According to r2SCAN ΔSCF on r2SCAN+rVV10 geometries, a C atom (in C11H13Hf; bonded to H, 2 C and Hf; one of 10 alike) of reacted HfCp2Me2 (split into C11H13Hf (on O) and CH3 (on Si)) on dried amorphous SiO2, with strained, exposed Si and 1.4 free OH per nm² (coverage 0.69 per nm²) (remark: not checked against measurements; one small patch, and a learned potential made the glass; the surface is metastable, as it has a lower form; other products may be lower) has a core-level C 1s binding-energy shift (relative to C bonded to H, 2 C and Hf in gaseous HfCp2Me2) of 0.08 eV, an initial-state part of the C 1s shift (relative to C bonded to H, 2 C and Hf in gaseous HfCp2Me2) of 0.61 eV and a final-state (screening) part of the C 1s shift (relative to C bonded to H, 2 C and Hf in gaseous HfCp2Me2) of -0.53 eV. According to PBE0-D3(BJ)/SMD//B3LYP-D4, the aqueous cleavage of the Si-Si bond of Si(SiH3)(OH)2-SiH3 (a cluster model of silicon) by water (3 further explicit waters, in pure water, direct path with no adduct) (remark: this method missed its lab check; the change with temperature is unreliable) has a log10 of the Eyring rate constant per bond (s⁻¹) in pure water at 80 °C of -0.8 and a log10 of the Eyring rate constant per bond (s⁻¹) in pure water at 160 °C of 0.1. According to r2SCAN+rVV10, polar Pca2₁ ZrO$_2$ with cation-site Sc and anion-site F fractions of 12.5% and 6.25% respectively (zero stress, single Zr$_{28}$Sc$_4$O$_{60}$F$_4$ SQS, homogeneous polarization switching via Pbcm, O ions crossing the cation planes) (remark: this method missed its lab check; real films switch at far lower fields) has a forward intrinsic coercive field (maximum-slope estimate from the switching path) of 12.8 MV/cm and an ideal coercive field from the steepest point of the switching energy profile, backward of 12.8 MV/cm. At the r2SCAN level, the Σ5 (001) twist grain boundary in fluorite CoSi2 (remark: a lower structure may exist) shows a minimum Co–Co separation of 2.57 angstrom, a minimum Co-Si distance of 2.16 angstrom and a minimum Si–Si separation of 2.45 angstrom. According to r2SCAN+rVV10, a surface Mo atom (bonded to 10 Mo, and to C of the adsorbate; level with the adsorbate-free surface's top heavy atom; one of 3 alike) beside the adsorbed product of the step AlMe3 → AlMe2* + Me* on clean Mo(110) surface (coverage = 0.89/nm2) (remark: the product may have lower forms) has a smallest bonded Mo–Mo distance of 2.63 angstrom, a d$_{max}$(Mo–Mo) of 3.20 angstrom and a molybdenum–carbon bond distance to the adsorbate of 2.43 angstrom. According to r2SCAN+rVV10, the reaction O-[C3H9Si]* + MoO2Cl2 → O-MoOCl2(O[C3H9Si])* at a full inhibitor layer of (dimethylamino)trimethylsilane (bound by SiMe3(NMe2) + H* → SiC3H9* + C2H7N; 2.0 per nm²), less one molecule per cell, on β-Si$_3$N$_4$(0001) surface with OH and NH densities of 6.0 and 6.0 nm⁻², respectively (surface cell area 1.50 nm²) (remark: an unconfirmed saddle; the slab has a lower form) has a Bader charge of the reacting Si atom at the transition state of 3.00 e and a Bader charge of the reacting Mo atom at the transition state of 2.55 e. According to PBEsol ΔSCF on r2SCAN+rVV10 geometries, a Cl atom (bonded to Hf, and to 2 Zr of the surface) of intact adsorbed HfCl4 on bare monoclinic ZrO2(-111) (coverage 0.75 per nm²) (remark: its lab check passed, but had no case like this; partly dissociated, with a bond stretched by over 18%) has a Cl 2p3/2 binding energy (referenced to the vacuum level of the adsorbate-free surface, calibrated to one measured line) of 203.66 eV. At the r2SCAN level, an O atom (bonded to 2 Ga; 3.73 Å from the defect) at an O vacancy holding one H (charge +1; as H on metal; the missing O was bonded to 2 In, 1 Ga and 1 Zn; nearest metals Ga at 1.9 Å, Zn at 2.5 Å, In at 2.7 Å, In at 3.1 Å and In at 3.6 Å) in amorphous In-Ga-Zn oxide (In:Ga:Zn = 3:2:1) (remark: not checked against measurements; a learned potential made the glass; without the cell's charged background, about 0.2 eV higher per unit of positive charge; with the core hole its sign may differ) shows an O 1s binding energy shift without final-state effects, relative to the O average in the defect-free film of 0.20 eV and an initial-state O 1s core-level shift (CLS) from the same atom's binding energy in the pristine structure of 0.21 eV. At the rev-vdW-DF2 level, the reaction Ir(Cp)* → Ir(cyclo[CCHCHCHCH])* + H* on Si-terminated IrSi(011) (axes b < a < c) (remark: this method puts whole depositions too far uphill) shows a reaction energy E$_{rxn}$, non-interacting separate adsorbates of 0.48 eV. According to a collision-limit estimate on r2SCAN-D4//PBE0-D3(BJ), the gas-phase reaction ReMe(CO)5 → ReMe(CO)4 + CO (remark: not checked against measurements) has a common logarithm of an upper bound on the high-pressure-limit rate constant in s⁻¹ at 200 °C of 0.4, a common logarithm of an upper bound on the high-pressure-limit rate constant in s⁻¹ at 300 °C of 3.6 and a common logarithm of an upper bound on the high-pressure-limit rate constant in s⁻¹ at 400 °C of 5.9. At the HSE06 level, ZnO (wurtzite), Mg content 8.33% of cation sites (fully relaxed, single Zn$_{44}$Mg$_4$O$_{48}$ SQS) (remark: this method missed its lab check) shows a calculated electronic band gap (counting any defect levels) of 2.7 eV. According to ωB97M-V//ωB97X-D3(BJ), the gas-phase dissociation thd⁻ → (CH3)3CCCHC(O)C(CH3)3 + O⁻ (parent molecule: the neutral radical of the 2,2,6,6-tetramethyl-3,5-heptanedionato ligand) (remark: not checked against measurements) has a dissociation energy D_0 of 6.75 eV. According to r2SCAN+rVV10//rev-vdW-DF2, the step from cyclo[C(CHCH)CCCHCH]* and O* (initial state) to cyclo[C(CHC)CCCHCH]* and OH* (final state) on the Ru(10$\bar{1}$5) facet (remark: the same calculation in rev-vdW-DF2 missed its lab check) has an activation energy E$_a$ (reference: reactants adsorbed separately) of 1.57 eV. At the r2SCAN+rVV10 level, Hf$_{0.5}$Zr$_{0.5}$O$_2$ (polar orthorhombic Pca2₁) doped with Sc on 6.25% of the cation sublattice and charge-balanced by vacancies on 1.56% of O sites ((001) film, in-plane biaxial strain -1%, a single quasi-random Hf$_{15}$Zr$_{15}$Sc$_2$O$_{63}$ configuration) (remark: not checked against measurements) shows a unit-cell edge length a of 5.189 angstrom, a b of 4.990 angstrom and a unit-cell parameter c of 5.107 angstrom. At the r2SCAN level, a Zn atom (bonded to 4 O; 2.28 Å from the defect) at interstitial H (charge -1; as H on metal; nearest metals Zn at 1.6 Å, Ga at 1.9 Å, Zn at 2.3 Å, Ga at 2.8 Å and Ga at 3.0 Å) in amorphous In-Ga-Zn oxide (In:Ga:Zn = 2:3:1) (remark: such values missed their lab check; a learned potential made the glass; usually not the lowest form at this charge) shows a C_Q(⁶⁷Zn) of 26.4 MHz and an electric-field-gradient (EFG) asymmetry η of 0.60. According to ωB97M-V//ωB97X-D3(BJ), the O⁻ + SeOF dissociation channel of isolated SeO$_2$F⁻ (remark: not checked against measurements) has a dissociation energy D_0 of 5.30 eV. According to r2SCAN + SOC, orthorhombic NiSi (Pmmn) (axes labelled so that a is shorter than b) (remark: not checked against measurements) has an areal ballistic conductance for transport normal to the (111) plane of 0.541 ×10¹⁵ S/m² and an average Sharvin conductance per unit area over all plane orientations of 0.554 ×10¹⁵ S/m². According to DD-RSH-CAM, a B dopant on a Hf site (B$_{\mathrm{Hf}}$) in zircon-type HfSiO$_4$ (remark: this method missed its lab check on levels) has a 300 K emission peak width (FWHM) for capture of a CBM electron by the 0 charge state of 0.91 eV. At the r2SCAN-D4//ωB97X-D3(BJ) level, the gas-phase dissociative ionization e⁻ + GaMe(NMe2) → GaMe⁺ + NMe2 + 2 e⁻ (remark: not checked against measurements) shows a thermodynamic threshold energy at 0 K of 9.31 eV. At the transition-state theory on ωB97M-V//r2SCAN+rVV10 level, the reaction Mo(MeCp)(CO)2(NO) → Mo(MeCp)(CO)(NO)* + CO (Mo(MeCp)(CO)2(NO) = dicarbonyl(methylcyclopentadienyl)(nitrosyl)molybdenum) at a full inhibitor layer of acetylacetone (enol) (bound by Hacac + OH* → C5H7O2* + H2O; 3.6 per nm²), less one molecule per cell, on amorphous Al2O3 with 7.2 OH per nm² (1.11 nm² cell, gas at 10 Pa) (remark: not checked against measurements; one patch of a glass that a learned potential made; the slab has a lower form; with estimated vibrations) shows a log10 of the forward rate constant from the adsorbed state (s⁻¹) at 250 °C of -5.9. At the transition-state theory on optB88-vdW//r2SCAN+rVV10 (no better than guessing on published processes) level, the initial uptake of WCl5 after the inhibitor aniline (100 Pa; a layer with a one-molecule gap in each cell wherever it stays) on pristine TiN(100) against an amorphous SiO$_2$ surface carrying 4.1 OH groups per nm² (under 10 Pa of precursor) (remark: r2SCAN+rVV10 missed its lab check on sticking probabilities; first steps on ideal surfaces, not a film's selectivity; one patch of a glass that a learned potential made; the slab has a lower form; this approach missed its lab check on selectivity; uptake on TiN(100) is rough) shows a decimal log of the ratio of uptake rates on TiN(100) and on SiO$_2$ at 250 °C of 0.1, a decimal log of the ratio of uptake rates on TiN(100) and on SiO$_2$ at 400 °C of 0.7 and a decimal log of the ratio of uptake rates on TiN(100) and on SiO$_2$ at 550 °C of 1.2. According to r2SCAN+rVV10, HfO$_2$ (polar orthorhombic Pca2₁) doped with Ca on 3.12% of the cation sublattice and charge-balanced by vacancies on 1.56% of O sites (on a (111) polar-phase template at 0% epitaxial strain, in its own energetically favored orientation, one Hf$_{31}$CaO$_{63}$ quasirandom configuration) (remark: not checked against measurements) has an energy relative to the polar orthorhombic Pca2_1 film of 0.0 meV per formula unit. According to PBEsol + Boltzmann transport with a constant mean free path, hexagonal Mg$_3$Ir (P6$_3$cm) (r2SCAN-relaxed structure) (remark: the same calculation in r2SCAN missed its lab check; the mean Hall coefficient's sign depends on the scattering that is assumed) has a 295 K ordinary Hall coeff. (low field, B along a, − for electrons, + for holes) of 0.374 ×10⁻¹⁰ m³/C, a R$_H$ (ordinary, B → 0, B ∥ c, T = 295 K, negative if electron-like) of -0.159 ×10⁻¹⁰ m³/C and a direction-averaged ordinary low-field Hall coefficient R$_H$ at 295 K (negative for electrons) of 0.196 ×10⁻¹⁰ m³/C. According to PBEsol ΔSCF on r2SCAN+rVV10 geometries, a C atom (in C3H9Si; bonded to 3 H and Si, and to La of the surface) of the adsorbed product of the step SiMe3(NMe2) → SiMe3* + NMe2* on clean hexagonal La$_2$O$_3$(0001) (coverage = 0.83/nm2) (remark: not checked against measurements; the product may have lower forms; a little less sure, as it converged slowly) has a C 1s BE shift referenced to C attached to 3 H and one Si in TMSDMA vapor of -0.89 eV. According to HSE06, Li in an interstitial position (Li$_{\mathrm{i}}$) in cubic Sc$_2$O$_3$ (remark: a lower state may be missing; the carriers may be the host's own; the host's gap may be too narrow; this method missed its lab check) has a (0/+1) CTL above the VBM of 5.45 eV and a (0/+1) CTL below the CBM of 0.26 eV. According to r2SCAN+rVV10, a Co atom (in C10H10Co2O4; bonded to 4 C and H, and to 2 Rh of the surface) of reacted dicobalt hexacarbonyl tert-butylacetylene (split into C10H10Co2O4 (on Rh) and 2 × CO (on Rh)) on clean Rh(111) surface (coverage = 1.01/nm2) (remark: other products may be lower) has a minimum bond distance r$_{min}$(Co–C) of 1.73 angstrom, a distance from Co to its farthest bonded C neighbor of 2.09 angstrom, a d_Co-H of 1.76 angstrom, a minimum adsorbate–substrate bond length d(Co–Rh) of 2.56 angstrom, a maximum bond length r$_{max}$(Co–Rh_surf) of 2.61 angstrom and a vertical distance above the highest heavy atom of the adsorbate-free surface of 2.2 angstrom. According to r2SCAN with HSE06 band edges, Si in an interstitial position (Si$_{\mathrm{i}}$) in wurtzite GaN (best-case growth conditions for incorporation, μ_Si = -1.24 eV with the elemental standard state as zero) (remark: a lower state may be missing; an unsure finite-size correction; not checked against measurements) has a charge-state +4 formation energy (E$_F$ at the VB maximum) of 0.54 eV. According to r2SCAN, an O atom (bonded to 4 In; 3.49 Å from the defect) at an O vacancy holding two H (charge 0; as two H on metals; the missing O was bonded to 2 In and 1 Zn; nearest metals In at 2.1 Å, In at 2.1 Å, Zn at 2.2 Å, In at 3.2 Å and Zn at 3.2 Å) in amorphous In-Ga-Zn oxide (In:Ga:Zn = 5:1:3) (remark: such values missed their lab check; a learned potential made the glass) has a ¹⁷O C_Q of -2.54 MHz and an electric-field-gradient (EFG) asymmetry η of 0.58. According to ωB97M-V//ωB97X-D3(BJ), the gas-phase dissociation CoHCl2⁻ → CoHCl + Cl⁻ (remark: not checked against measurements) has a dissociation energy D_0 of 2.46 eV. According to r2SCAN, the Ta vacancy on Si/Ta-terminated C40 TaSi2(11-20) (ideal cut, lowest-energy termination) (remark: this method missed its lab check on pure metals' adatoms; a lower path may exist; a lower form of the defect may exist; may not be converged with the cell's size; this ideal face wouldn't be stable in equilibrium) has a hopping barrier across [001] of 2.43 eV. At the r2SCAN+rVV10 with PBEsol's Born charges and ε∞ level, anatase TiO2 with 1 Zr for Ti in 16 formula units (stress-free, space group P-4m2, the ideal anatase cell's axes a ≤ b, single domain at 0 K and fixed strain) (remark: this method missed its lab check) shows a mean static relative permittivity of 51.3, a static dielectric constant along a of 63.7, a b-axis static k value of 63.7 and a static k value in the c direction of 26.7. At the LC-ωPBE-D3(BJ)/SMD//B3LYP-D4 level, the aqueous cleavage of the Ge-O bond of GeH3-OH by H3PO4 (3 further explicit waters, etchant at 1 mol/L, associative path) (remark: this method missed its lab check; the change with temperature is unreliable) shows a log₁₀(k$_{TST}$/s⁻¹) per bond (80 °C, [etchant] = 1 M) of 3.5 and a log₁₀(k$_{TST}$/s⁻¹) per bond (160 °C, [etchant] = 1 M) of 3.6.